Simulation summary

Crystal, Symmetry, System, Functional, Remark, Result
stage-1 LiC₆, -, -, optB88-vdW, -, electronic density of states near the Fermi level (within about 0.2 eV) 0.156 states/eV per atom
nickel disilicide, Fm-3m, -, WC, -, electronic density of states near the Fermi level (within about 0.2 eV) 0.305 states/eV per atom; mean Fermi velocity ⟨v_F⟩ 6.872 10⁵ m/s
cubic YSn₃, -, "(111) surface plane, 5.4 Å film", DFT-PBEsol, -, electronic density of states near the Fermi level (within about 0.2 eV) 0.559 states/eV per atom
hcp iridium, -, "(10-10) surface plane, 7.1 Å film", r2SCAN+rVV10, -, electronic density of states near the Fermi level (within about 0.2 eV) 1.351 states/eV per atom
TaNiSi₂ (tantalum nickel silicide), Pmn2₁, "(100) surface plane, 8.2 Å film", rev-vdW-DF2, -, electronic density of states near the Fermi level (within about 0.2 eV) 0.442 states/eV per atom
PbGe, F-43m, "(110) surface, 13.7 Å film", AM05, doubtful, electronic density of states near the Fermi level (within about 0.2 eV) 0.199 states/eV per atom
CoCuAl2, Cmmm, "(010) surface, 5.6 Å film", DFT-PBE, -, electronic density of states near the Fermi level (within about 0.2 eV) 0.781 states/eV per atom
ordered Hf₀.₅Ti₀.₅SeTe, Pm, "two-dimensional crystal, 2 layers", DFT (LDA), -, electronic density of states near the Fermi level (within about 0.2 eV) 0.305 states/eV per atom
LaY intermetallic, P-6m2, "(11-20) surface plane, 5.3 Å film", DFT-PBE, -, electronic density of states near the Fermi level (within about 0.2 eV) 1.914 states/eV per atom
NbFeZn₂ intermetallic, P4/mmm, "(110) surface plane, 7.7 Å film", DFT-PBEsol, -, electronic density of states near the Fermi level (within about 0.2 eV) 0.654 states/eV per atom; spin polarisation near the Fermi level -20.31 %; maximum site-projected spin moment 2.552 Bohr magnetons
Sn2Si3C2Ge3, R3m, -, DFT (LDA), -, electronic density of states near the Fermi level (within about 0.2 eV) 0.199 states/eV per atom
Y₂Pd₂Pb intermetallic, P4/mbm, "(100) surface plane, 11.6 Å film", DFT (r2SCAN), -, electronic density of states near the Fermi level (within about 0.2 eV) 0.469 states/eV per atom
RuCoSi₂ (ruthenium cobalt silicide), -, "(100)-cut slab, about 9 Å thick", DFT (r2SCAN), -, electronic density of states near the Fermi level (within about 0.2 eV) 0.436 states/eV per atom
PdInSn intermetallic, P3m1, -, DFT-PBE, -, electronic density of states near the Fermi level (within about 0.2 eV) 0.375 states/eV per atom; mean Fermi velocity ⟨v_F⟩ 8.408 10⁵ m/s
rutile tungsten(IV) oxide, -, "(001) surface plane, 6.7 Å film", DFT-PBE, -, electronic density of states near the Fermi level (within about 0.2 eV) 0.164 states/eV per atom
corundum-type titanium sesquioxide, -, "(0001) surface plane, 4.6 Å film", DFT-PBE, -, electronic density of states near the Fermi level (within about 0.2 eV) 0.629 states/eV per atom
AuInSn intermetallic, C2/m, "(001) surface plane, 11.6 Å film", DFT (LDA), -, electronic density of states near the Fermi level (within about 0.2 eV) 0.454 states/eV per atom
C1 N2 Nb1 Ta2, Amm2, -, DFT-PBEsol, -, electronic density of states near the Fermi level (within about 0.2 eV) 0.231 states/eV per atom
TiPt₈ intermetallic, I4/mmm, -, DFT (r2SCAN), -, electronic density of states near the Fermi level (within about 0.2 eV) 0.910 states/eV per atom
WMoC (tungsten molybdenum carbide), P2₁/c, "(001) surface plane, 6.0 Å film", DFT (LDA), -, electronic density of states near the Fermi level (within about 0.2 eV) 0.724 states/eV per atom
RhNi2Al3, C2/m, "(001) surface, 6.2 Å film", DFT-PBEsol, -, electronic density of states near the Fermi level (within about 0.2 eV) 0.459 states/eV per atom
Ni₃Sn intermetallic, P6₃/mmc, -, DFT-PBE, doubtful, electronic density of states near the Fermi level (within about 0.2 eV) 0.585 states/eV per atom
titanium monosilicide, -, "(010)-cut slab, about 8 Å thick, with Ta for the outermost Ti", DFT-PBEsol, -, electronic density of states near the Fermi level (within about 0.2 eV) 0.700 states/eV per atom
Ti₂NbN₃ (titanium niobium nitride), I4/mmm, -, DFT-PBEsol, -, electronic density of states near the Fermi level (within about 0.2 eV) 0.418 states/eV per atom